## Zr2GaSb3 (P-4m2), applied [100]–[001] shear of +2.4%
DFT-PBEsol results
calculated E_gap: 0.00 eV

## beta-HfMo2O8 (C2/c), +1% biaxial strain in the (001) plane
r2SCAN+rVV10 results
calculated E_gap: 3.33 eV

## Ti3BC3 (P4/mmm), on the lattice of Sc3BC3
HISS results
calculated E_gap: 0.00 eV

## BaMgAsF (P4/nmm), fixed BaMgPF cell
DFT-HSE06 results
calculated E_gap: 2.22 eV